Calculated properties

crystal & theory & remark & formation energy w.r.t. Al(s) + CH4(g) + H2(g) [eV] \\
\hline
Al(CH3)2 adsorbate on D0₂₃-type ZrAl3(110), Al termination & r2SCAN+rVV10//rev-vdW-DF2 & the same calculation in rev-vdW-DF2 missed its lab check; some starts fell apart, so it may be short-lived & 0.56 \\